compound & symmetry & system & method & remark & result \\
\hline
cubic O$_3$Y$_2$ & Ia$\bar{3}$ & Sb$_{Y}$ center, Y site, CN = 6 (O), d$_{avg}$ = 2.28 Å, M = 1 μB (q = -1), 0 μB (q = -2) & r2SCAN & one charge is never the lowest (negative U) & mass-weighted atomic displacement between the relaxed -1 and -2 charge states 3.27 amu^½ Å; maximum atomic displacement between charge states -1 and -2 0.24 Å \\
bixbyite In$_2$O$_3$ & Ia$\bar{3}$ & Y$_{In}$ center, In site, CN = 6 (O), d$_{avg}$ = 2.19 Å, M = 1 μB (q = +1), 0 μB (q = 0) & HISS & - & mass-weighted atomic displacement between the relaxed +1 and 0 charge states 3.44 amu^½ Å; maximum atomic displacement between charge states +1 and 0 0.29 Å \\